At the DD-PBE0 on HSE06 geometries level, Zn on Si's site next to interstitial Cu in diamond cubic Si (Fd-3m) (charge +1, spin 1, about C3v symmetry, nucleus: Si with 4 Si at 2.36 to 2.37 Å, 3.79 Å from the atom with the most spin, mean of 6 alike) (remark: the ground state is unsure; probably depends on the cell's size) shows a net spin on the atom (in its Voronoi cell) of 0.029 electrons.